{"formula": "AlB2-type vanadium diboride", "sg": "P6/mmm", "case": "uniaxial strain ε = -0.75% along [11-20]", "xc": "PET-OMAD-S (machine-learned potential)", "softest optical mode frequency at q = 0 (negative if unstable) [cm-1]": 463.1}
{"formula": "SrAs2O6", "sg": "P-31m", "xc": "DFT-PBEsol", "softest optical mode frequency at q = 0 (negative if unstable) [cm-1]": 127.4, "direction-averaged lattice contribution to the thermal conductivity at 300 K [W/m·K]": 11.84, "300 K lattice thermal conductivity (LTC) transverse to the c axis [W/m·K]": 14.74, "c-axis κ_lat at 300 K [W/m·K]": 6.022, "isotopically pure lattice thermal conductivity κ_pure at 300 K, averaged over x, y and z [W/m·K]": 11.88}
{"formula": "L12 YPt3", "sg": "Pm-3m", "case": "biaxially strained by +2% in the (001) plane", "xc": "DFT-r2SCAN", "softest optical mode frequency at q = 0 (negative if unstable) [cm-1]": 101.6}
{"formula": "beta-tin", "xc": "DFT (LDA)", "softest optical mode frequency at q = 0 (negative if unstable) [cm-1]": 45.12}
{"formula": "Lu3PbC", "sg": "Pm-3m", "case": "constrained to the Sc3PbC lattice", "xc": "PET-OMAD-S (machine-learned potential)", "softest optical mode frequency at q = 0 (negative if unstable) [cm-1]": 95.71}
{"formula": "YTe", "sg": "P-6m2", "xc": "PET-OMat-S (machine-learned potential)", "softest optical mode frequency at q = 0 (negative if unstable) [cm-1]": 150.1}
{"formula": "HfTaN2", "sg": "P-6m2", "xc": "DFT-r2SCAN", "softest optical mode frequency at q = 0 (negative if unstable) [cm-1]": 111.9, "phonon contribution to the basal-plane electrical resistivity at 300 K [μΩ·cm]": 41.39, "c-axis electron-phonon resistivity at 300 K [μΩ·cm]": 18.07, "λ": 0.552, "electronic mean free path at T = 300 K [nm]": 5.277}
{"formula": "IrCuAl", "sg": "F-43m", "xc": "DFT (LDA)", "softest optical mode frequency at q = 0 (negative if unstable) [cm-1]": 187.6}